crystal	space group	observed	method	result
tetragonal TlSe	-	Debye temperature = 180 K (tetragonal)	r2SCAN+rVV10	DOS-weighted average phonon frequency ω_av 88 1/cm; Debye temperature θ_D from the average phonon frequency 169 K; largest gap in the vibrational density of states (VDOS) 32 1/cm; zero-point vibrational energy 16.4 meV per atom; mass-specific isochoric heat capacity at 298 K 0.173 J/(g K)
9R-BaSiO3	-	-	r2SCAN meta-GGA	first moment of the normalized barium partial phonon density of states 125 1/cm; first moment of the normalized silicon partial phonon density of states 455 1/cm; first moment of the normalized oxygen partial phonon density of states 465 1/cm
RuNbO4	No. 109	-	r2SCAN meta-GGA	DOS-weighted average phonon frequency ω_av 382 1/cm; Debye temperature θ_D from the average phonon frequency 733 K; largest gap in the vibrational density of states (VDOS) 51 1/cm; zero-point vibrational energy 71.1 meV per atom; mass-specific isochoric heat capacity at 298 K 0.432 J/(g K)
ordered Ag3Ta0.5Nb0.5S4	No. 115	-	r2SCAN+rVV10	first moment of the normalized silver partial phonon density of states 83 1/cm; first moment of the normalized tantalum partial phonon density of states 151 1/cm; first moment of the normalized niobium partial phonon density of states 220 1/cm; first moment of the normalized sulfur partial phonon density of states 264 1/cm
Ga5As3S3	No. 25	-	r2SCAN meta-GGA	first moment of the normalized gallium partial phonon density of states 178 1/cm; first moment of the normalized arsenic partial phonon density of states 193 1/cm; first moment of the normalized sulfur partial phonon density of states 244 1/cm
Tm2O2S	P-3m1	-	r2SCAN meta-GGA	first moment of the normalized thulium partial phonon density of states 139 1/cm; first moment of the normalized oxygen partial phonon density of states 439 1/cm; first moment of the normalized sulfur partial phonon density of states 253 1/cm
La3InCrS7	P1	-	r2SCAN meta-GGA	first moment of the normalized lanthanum partial phonon density of states 102 1/cm; first moment of the normalized indium partial phonon density of states 131 1/cm; first moment of the normalized chromium partial phonon density of states 164 1/cm; first moment of the normalized sulfur partial phonon density of states 221 1/cm
ordered Sr0.5Ca0.5O	No. 166	-	r2SCAN meta-GGA	first moment of the normalized strontium partial phonon density of states 154 1/cm; first moment of the normalized calcium partial phonon density of states 221 1/cm; first moment of the normalized oxygen partial phonon density of states 322 1/cm